Calculated properties

DFT (r2SCAN) run on cubic Yb₄MgPd in F4̄3m finished: average Bader charge of Yb = 0.80 e, average Bader charge of Mg = -0.94 e, average Bader charge of Pd = -2.24 e
r2SCAN+SOC run on monoclinic K₃Tl₂Br₅ in C2/m finished: spin-orbit-induced spin splitting in the valence band = 0.00 meV, linear spin-splitting coefficient for holes = 0.00 eV Å, spin splitting of the conduction band = 0.00 meV, conduction-band spin-splitting coefficient α = 0.00 eV Å
DFT (r2SCAN) run on AuScS2 in C2/c finished: EFG V_zz (Sc) = 1.60 ×10²¹ V/m², Sc quadrupolar asymmetry parameter η_Q = 0.43, magnitude of e²qQ/h at the Sc site = 8.50 MHz, position of the highest-frequency peak in the scandium NQR spectrum = 1.79 MHz, EFG V_zz (S) = 7.25 ×10²¹ V/m², S quadrupolar asymmetry parameter η_Q = 0.09
r2SCAN+rVV10 run on trigonal KInPaCl₆ in P3̄1c finished: net magnetic moment μ = 0.11 μ_B/atom
DFT (r2SCAN) run on τ-Ni₂₀AlB₁₄ finished: shear modulus G = 105 GPa, modulus of elasticity = 280 GPa, Poisson ratio (ν) = 0.33, mass per unit volume = 7.59 g/cc, bulk modulus B = 270 GPa, universal anisotropy index (5G_V/G_R + K_V/K_R − 6) = 0.05
r2SCAN shifted to the HSE06 gap run on orthorhombic GaCrS₃ in Pnma finished: static refractive index n(0) = 2.51, high-frequency dielectric constant = 6.30, index of refraction at 589 nm = 2.70, long-wavelength birefringence = 0.101, birefringence at 589 nm = 0.130, Abbe number = 9.1
DFT (r2SCAN) run on trigonal RbIrSbO₆ in P312 finished: Ir–O nearest-neighbor distance = 1.93 Å, Sb–O nearest-neighbor distance = 2.00 Å, Rb–O nearest-neighbor distance = 2.89 Å
DFT (r2SCAN) run on tetragonal MnFeRh₄Al₂ in P4/mmm finished: log-log slope of magnetic moment versus volume = 0.24, bulk modulus B = 210 GPa
DFT (r2SCAN) run on trigonal AgMgIrF₆ in P3̄1c finished: enthalpy of formation = -2.20 eV per atom
r2SCAN+rVV10 run on triclinic C₁₂H₁₁N₃O₃ in P1̄ finished: average Bader charge of C = 0.41 e, average Bader charge of H = 0.12 e, average Bader charge of O = -1.19 e, average Bader charge of N = -0.89 e
r2SCAN+U shifted to the HSE06 gap run on rhombohedral Li₂PbVCl₆ in R3 finished: absorption threshold for vertical transitions at α = 1 μm⁻¹ = 3.90 eV, calculated absorption onset relative to the band gap = 0.13 eV, absorption threshold for vertical transitions at α = 10 μm⁻¹ = 4.33 eV, α_dir(589 nm) = 0.00 per μm, limiting efficiency of a 0.5-micrometre-thick solar cell based on the direct absorption spectrum = 0.1 %
DFT (r2SCAN) run on trigonal GdYAg₂O₄ in P3̄m1 finished: net magnetic moment μ = 0.00 μ_B/atom
DFT (r2SCAN) run on cubic LuRu in Pm3̄m, Ru-99 Mossbauer data finished: δ_IS (Ru, rel. to Ru metal) = -0.21 mm/s, Mössbauer quadrupole coupling of ruthenium = 0.00 mm/s
r2SCAN+rVV10 run on tetragonal Sr₂Sn₂Bi in P4/mbm finished: shortest Sn–Sn distance = 2.86 Å, Sn–Bi nearest-neighbor distance = 3.28 Å, Sr–Sn nearest-neighbor distance = 3.37 Å
r2SCAN+rVV10 run on monoclinic N₂BrCl in C2/c finished: hole effective mass m_h* at 22° to the [101] axis = 0.92 m_e, hole effective mass m_h* at 8° to the [101̄] axis = 1.7 m_e
hybrid DFT (HSE06) run on Ra2CuHgO4 in P4/mmm finished: calculated energy gap = 1.86 eV